First-principles data

1. loss of one H atom from adsorbed NCH2CHN to the Al/Ni-terminated NiAl(110) surface, leaving NCHCHN* and H*: r2SCAN+rVV10//rev-vdW-DF2 (remark: the same calculation in rev-vdW-DF2 missed its lab check) forward activation barrier from the adsorbed reactant 0.88 eV